Calculated properties

- Ba1 Cd1 O2 (space group P4/nmm): mTASK electron effective mass 0.29 mₑ